{"compound": "monoclinic ZrO2", "space_group": "P21/c", "system": "Rh on Zr's site, charge -1, atom: O with 1 Rh at 1.99 Å and 2 Zr at 2.05 to 2.09 Å, 2.0 Å from the defect", "method": "PBEsol ΔSCF on r2SCAN geometries", "remark": "such values missed their lab check", "oxygen 1s core-electron binding energy minus its value at the same site in the defect-free lattice [eV]": 0.14, "O 1s binding energy minus its site-averaged value in the defect-free lattice [eV]": -0.08}
{"compound": "bare (110)-oriented molybdenum surface", "system": "O atom (bonded to N, and to 2 Mo of the surface) of intact adsorbed NO, 0.89 nm⁻² coverage", "method": "r2SCAN ΔSCF on r2SCAN+rVV10 geometries", "remark": "not checked against measurements", "shift in O 1s core ionisation energy (binding energy plus adsorbate-free surface work function) relative to oxygen attached to 2 H in H2O gas [eV]": -3.94, "initial-state O 1s binding energy shift (vs. O bound to 2 H in gaseous H2O, work function of the adsorbate-free surface added) [eV]": 2.11, "O 1s binding-energy shift due to final-state effects, relative to oxygen bonded to 2 hydrogen atoms in gaseous H2O, after adding the work function of the surface without adsorbates [eV]": -6.05}
{"compound": "amorphous In-Ga oxide (In:Ga = 1:1)", "system": "O atom (neighbours Ga at 1.82 Å (which has 4 O), Ga at 1.93 Å (5 O), In at 2.20 Å (5 O)), defect-free, quenched sample 2", "method": "HSE06 ΔSCF on r2SCAN geometries", "remark": "not checked against measurements; a learned potential made the glass", "core-electron binding energy shift ΔCEBE of O 1s from the O mean in the defect-free film [eV]": -0.04}
{"compound": "amorphous In-Ga-Zn-O (In:Ga:Zn = 1:1:2)", "system": "O atom (neighbours Zn at 1.88 Å (which has 4 O), Zn at 2.04 Å (4 O), In at 2.12 Å (6 O), Zn at 2.14 Å (5 O)), quenched structure 6, no defects", "method": "LAK ΔSCF on r2SCAN geometries", "remark": "not checked against measurements; a learned potential made the glass", "core-electron binding energy shift ΔCEBE of O 1s from the O mean in the defect-free film [eV]": 0.01}
{"compound": "m-HfO2", "system": "oxygen self-interstitial next to a silicon-for-hafnium substitution (O_i–Si_Hf), charge -2, on the O site with 3 Hf at 2.04 to 2.14 Å, atom: O with 3 Hf at 2.03 to 2.32 Å and 4 O at 2.42 to 2.63 Å, part of the defect", "method": "PBEsol ΔSCF on r2SCAN geometries", "remark": "such values missed their lab check", "O 1s binding energy minus its site-averaged value in the defect-free lattice [eV]": -1.24}
{"compound": "hexagonal La2O3", "space_group": "P-3m1", "system": "N on O's site, charge -1, on the O site with 4 La at 2.37 to 2.45 Å, atom: O with 6 La at 2.65 to 2.81 Å and 1 N at 3.24 Å, 3.2 Å from the defect", "method": "HSE06 ΔSCF on r2SCAN geometries", "remark": "such values missed their lab check", "oxygen 1s core-electron binding energy minus its value at the same site in the defect-free lattice [eV]": -0.14, "O 1s binding energy minus its site-averaged value in the defect-free lattice [eV]": -0.41}
{"compound": "a-HfO2/a-SiO2 stack", "system": "O atom (bonded to 3 Hf at 2.02 to 2.11 Å; 2.0 Å from the defect's centre; 3.4 Å into the amorphous HfO2 from the interface) at an O vacancy (charge +1; spin moment 1 μB; 2.7 Å into the amorphous HfO2 from the interface) in a stack", "method": "r2SCAN ΔSCF on HSE06 geometries", "remark": "atoms' shifts narrowly missed their lab check; one small model of the interface; the mean of any spin-split line; includes a wider rearrangement of the stack", "O 1s core-level shift (CLS) referenced to the same atom in the defect-free cell [eV]": 0.50}
{"compound": "bare Si(100), with buckled dimers (p(2×2))", "system": "O atom (bonded to C; one of 2 alike) of intact adsorbed CoCp(CO)2, coverage 0.85 per nm²", "method": "r2SCAN ΔSCF on r2SCAN+rVV10 geometries", "remark": "not checked against measurements; partly dissociated, with a bond stretched by over 18%; less sure, as electrons probably drifted into a level that the hole pulls down", "core-level O 1s binding-energy shift (relative to O bonded to C in gaseous CoCp(CO)2) [eV]": -0.52, "final-state (screening) part of the O 1s shift (relative to O bonded to C in gaseous CoCp(CO)2) [eV]": -1.75}
{"compound": "indium gallium oxide (amorphous, 1 In per 5 Ga)", "system": "O atom (of those within 4 Å) whose 1s level changes most at an O vacancy (charge +2)", "method": "HSE06 ΔSCF on r2SCAN geometries", "remark": "not checked against measurements; a learned potential made the glass; without the cell's charged background, about 0.2 eV higher per unit of positive charge; some sites aren't minima in HSE06; some sites include a lasting rearrangement of the glass", "average O 1s binding energy shift of 8 sites with respect to the O average in the defect-free film [eV]": 0.31, "O 1s chemical shift with respect to the average O 1s binding energy in the defect-free film, lowest of 8 sites [eV]": -0.92, "shift in O 1s core-electron binding energy (ΔCEBE) from the O average of the film without defects, maximum of 8 sites [eV]": 1.01}
{"compound": "amorphous In-Ga-Zn-O (In:Ga:Zn = 1:1:4)", "system": "O atom (neighbours Ga at 1.83 Å (which has 3 O), Zn at 1.90 Å (4 O), Zn at 2.02 Å (5 O); 2.44 Å from the defect) at an O vacancy holding one H (charge -1; as H on metal; the missing O was bonded to 2 Ga and 1 Zn; nearest metals Ga at 1.8 Å, Zn at 1.9 Å, Ga at 2.7 Å, Ga at 3.1 Å and Ga at 3.4 Å)", "method": "HSE06 ΔSCF on r2SCAN geometries", "remark": "not checked against measurements; a learned potential made the glass; it may ionize in a larger cell; metals trap two of the electrons, and in HSE06 such forms are almost never as stable as charge +1; without the cell's charged background, about 0.2 eV higher per unit of positive charge", "core-electron binding energy shift ΔCEBE of O 1s from the O mean in the defect-free film [eV]": -1.07}
{"compound": "indium zinc oxide (amorphous, 1 In per 3 Zn)", "system": "O atom (of a hydroxyl; neighbours Zn at 2.04 Å (which has 5 O), Zn at 2.10 Å (4 O), In at 2.32 Å (6 O); H at 0.970 Å; 0.97 Å from the defect) at interstitial H (charge +1; as a hydroxyl; nearest metals Zn at 2.4 Å, Zn at 2.4 Å, Zn at 2.4 Å, In at 2.5 Å and In at 2.7 Å)", "method": "LAK ΔSCF on r2SCAN geometries", "remark": "a learned potential made the glass; without the cell's charged background, about 0.2 eV higher per unit of positive charge", "core-electron binding energy shift ΔCEBE of O 1s from the O mean in the defect-free film [eV]": 1.62}
{"compound": "bare MgO(100) surface", "system": "O atom (bonded to O and 2 Mg of the surface) of adsorbed atomic O, 0.71 nm⁻² coverage", "method": "HSE06 ΔSCF on r2SCAN+rVV10 geometries", "remark": "not checked against measurements; less sure, as electrons probably drifted into a level that the hole pulls down", "O 1s binding energy shift relative to O bonded to 2 H in gas-phase H2O [eV]": -4.20}